Computed values

Q: What does DFT-LDA give for trigonal LiInTe2 in P-3m1 (+1.5% uniaxial deformation along [11-20])?
A: The volume is 25.3 Å³/atom.

Q: What does HSE give for SrRuZnH6 in R3m (remark: without LO-TO splitting)?
A: The highest zone-center phonon is 1944 cm-1.

Task: estimate the HSE03 result for Zr4GaZnC2 in P-6m2.
Answer: theoretical band gap 0.00 eV

Q: What does GGA-PBEsol give for tetragonal Al2AsSb in P-4m2?
A: The bulk modulus is 62 GPa.

Q: What does r²SCAN give for monoclinic Zn2Ge2P3Bi in C2?
A: The lowest optical phonon at the zone centre (negative if imaginary) is 68.84 cm⁻¹.

Q: What does GAM give for orthorhombic HfSn2GeO8 in Cmm2?
A: The theoretical smallest direct gap is 2.041 eV.

Task: estimate the GGA-PBEsol result for tetragonal Ag2Ni5 in I4/mmm.
Answer: lowest optical phonon at the zone centre (negative if imaginary) 72.17 cm⁻¹

Q: What does GGA-PBEsol give for rhombohedral ScInN2 in R-3m (under biaxial strain of +2.4% in the (0001) plane)?
A: The volume is 12.3 Å³/atom.

Q: What does GAM give for chalcopyrite ZnSnSb2 (remark: without LO-TO splitting)?
A: The highest zone-center phonon is 167 cm-1.

Q: What does HSE06+BSE give for ZnSbO2F in P21/m?
A: The refractive index at 589 nm with excitons is 2.227.

Task: estimate the GGA-PBEsol result for tetragonal KLi2SbSe4 in I-42m.
Answer: elastic constant C33 23.78 GPa, elastic constant C44 12.24 GPa, Poisson's ratio (Hill average) 0.286, longitudinal speed of sound in a polycrystal 3.176 km/s, transverse speed of sound in a polycrystal 1.738 km/s and elastic Debye temperature 193.4 K

Q: What does GGA-PBEsol give for cubic TiAuCuZn in F-43m?
A: The density of states within about 0.2 eV of the Fermi level is 0.455 states/eV per atom, the mean Fermi velocity is 3.932 10⁵ m/s, the shear modulus (Hill average) is 33.30 GPa, the Young's modulus (Hill average) is 93.14 GPa, the elastic constant C11 is 161.2 GPa and the elastic constant C12 is 149.1 GPa.